We ran r2SCAN meta-GGA on CoGe2Ni7Si2 (Pm) (-2% isotropic strain within the (010) plane) and found that its distance from germanium to the furthest atom in its first coordination sphere is 2.675 Å and its strain component in the direction normal to (010) is 1.952 %.